## orthorhombic Sr₂OI₂ (Ibam), +1% biaxial strain in the (100) plane
PBEsol results
remark: without LO-TO splitting
highest zone-center phonon: 443 cm⁻¹

## rhombohedral NaLiSn₂Cl₆ (R3)
PBEsol results
remark: without LO-TO splitting
highest zone-center phonon: 251 cm⁻¹

## trigonal InAl₃AsSb₃ (P3m1), on the lattice of InGa3AsSb3
HSE06 results
remark: without LO-TO splitting
highest zone-center phonon: 355 cm⁻¹

## monoclinic ScIn₂GaN₄ (C2/m), +3% biaxial strain in the (010) plane
PBEsol results
remark: without LO-TO splitting
highest zone-center phonon: 568 cm⁻¹

## tetragonal Zr₂TiCu (P4/mmm), +1% biaxial strain in the (100) plane
PBEsol results
remark: without LO-TO splitting
highest zone-center phonon: 232 cm⁻¹

## ZrTi2Se6 (P-3m1)
r²SCAN+D3(BJ) results
remark: without LO-TO splitting
highest zone-center phonon: 299 cm⁻¹

## tetragonal Co₄Al₃Ge (P4/mmm)
HISS results
remark: doubtful: the cells may be in different spin or electronic states, so their differences needn't come from the stated change; without LO-TO splitting
highest zone-center phonon: 341 cm⁻¹

## orthorhombic Ga₂In₃As₃Sb₂ (Imm2)
r2SCAN results
remark: without LO-TO splitting
highest zone-center phonon: 241 cm⁻¹